Formula, Space group, Method, Formation energy [eV/atom], experiment
thortveitite-type In2Ge2O7, C2/m, DFT (r2SCAN), -1.8, -
monoclinic SiTeS, C2/m, r²SCAN+rVV10, -0.4, -
tetragonal CuMg₂AlSe₄, I-42m, DFT (r2SCAN), -1.1, -
monoclinic SrSeO₄, P2₁/c, DFT (r2SCAN), -1.9, formation enthalpy -1143 kJ/mol (298 K)
magnesite (MgCO₃), R-3c, r²SCAN+rVV10, -2.3, formation enthalpy -1112.9 kJ/mol (298 K)
orthorhombic Na₃Cd₂In₉, Immm, r²SCAN+rVV10, -0.1, -
tetragonal SnP, -, DFT (r2SCAN), 0.0, -
monoclinic La₃Pd₄Zn₇, C2/m, DFT (r2SCAN), -0.6, -